Computed values

We ran DFT-r2SCAN on a neutral vacancy on the gallium sublattice (VGa) (site 4 of 5) in In2Ga5AlP8 in P3m1 (vs. pure elements, 48 atoms/cell) and found that its defect formation energy is 4.67 eV.